DFT results

| Formula | Symmetry | Functional | Result |
|---|---|---|---|
| K₄BiNp₃O₁₂ | C2/m | r²SCAN | dNN(Np–O) 1.97 Å; dNN(Bi–O) 2.31 Å; dNN(K–O) 2.98 Å |
| Co₃Ni | I4/mmm | r²SCAN | nearest-neighbour spacing d(Co–Co) 2.47 Å; dNN(Co–Ni) 2.47 Å |
| Mn5O8 | R-3m | r2SCAN+U | dNN(Mn–O) 1.91 Å |
| PaPu₂O₈ | P1 | r²SCAN | dNN(Pu–O) 1.85 Å; dNN(Pa–O) 2.02 Å |
| Sc₂S | P6₃/mmc | r²SCAN | dNN(Sc–S) 2.63 Å |
| Cs2NaGdF6 | Fm-3m | r²SCAN | dNN(Gd–F) 2.22 Å; dNN(Na–F) 2.33 Å; dNN(Cs–F) 3.21 Å |
| SrPoO3·H2O | P21/c | r2SCAN+rVV10 | dNN(O–H) 1.01 Å; dNN(Po–O) 1.98 Å; dNN(Sr–O) 2.49 Å |
| MnCo₃Ir₁₂ | P4/mmm | r²SCAN | dNN(Co–Ir) 2.67 Å; nearest-neighbour spacing d(Ir–Ir) 2.67 Å; dNN(Mn–Ir) 2.68 Å |
| Rb₂NaTiBr₆ | C2/m | r2SCAN+U+rVV10 | dNN(Ti–Br) 2.57 Å; dNN(Na–Br) 2.83 Å; dNN(Rb–Br) 3.48 Å |
| TlMgNpCl6 | P-31c | r2SCAN+rVV10 | dNN(Mg–Cl) 2.51 Å; dNN(Np–Cl) 2.75 Å; dNN(Tl–Cl) 3.15 Å |
| La₈Co₂N | C2/m | r²SCAN | dNN(La–N) 2.55 Å; dNN(La–Co) 2.61 Å |
| ZrPd₅Ge | P4/mmm | r²SCAN | dNN(Pd–Ge) 2.52 Å; nearest-neighbour spacing d(Pd–Pd) 2.82 Å; dNN(Zr–Pd) 2.82 Å |